DFT results

With HSE06, we obtain for LaTa<sub>3</sub>O<sub>6</sub> [P6<sub>3</sub>22] a V/N of 13 Å³/atom.

With rev-vdW-DF2, we obtain for TiNbS4 [C2/m] a V/N of 19 Å³/atom.

Calculations on AuSi<sub>3</sub>C<sub>4</sub>As [P3m1] with r²SCAN yield a V/N of 12 Å³/atom.

With r²SCAN+U, we obtain for CaCeCu<sub>2</sub>O<sub>4</sub> [C2/m] a V/N of 16 Å³/atom.

Calculations on Ni<sub>4</sub>MnO<sub>5</sub> [R-3m] with r²SCAN+U yield a V/N of 9 Å³/atom.

Calculations on Cu<sub>3</sub>VTeS<sub>3</sub> [R3m] with r²SCAN+rVV10 yield a V/N of 20 Å³/atom.

Calculations on GeSi4Se4S2 [I-4m2] with r²SCAN yield a V/N of 27 Å³/atom.

With r²SCAN+rVV10, we obtain for RbCu<sub>2</sub>I<sub>3</sub> [Cmcm] a V/N of 33 Å³/atom.

Calculations on Po<sub>2</sub>Te [C2] with optB86b-vdW yield a V/N of 36 Å³/atom.

With r²SCAN+U, we obtain for Mg<sub>2</sub>NiO<sub>3</sub> [Immm] a V/N of 9 Å³/atom.

With PBEsol, we obtain for Sn<sub>3</sub>Ge [Pmn2<sub>1</sub>] a V/N of 32 Å³/atom.

Calculations on BeB2CN4 [Pmmn] with HSE06 yield a V/N of 11 Å³/atom.

Calculations on LiMoF4 [P21/c] with r²SCAN+U+rVV10 yield a V/N of 12 Å³/atom.

Calculations on Ga2AlAs3 [C2] with HSEsol yield a V/N of 22 Å³/atom.

With r²SCAN, we obtain for Mg<sub>6</sub>PN<sub>3</sub> [Ia-3] a V/N of 14 Å³/atom.

With r²SCAN, we obtain for KSrSi<sub>2</sub>O<sub>6</sub> [Fm-3m] a V/N of 10 Å³/atom.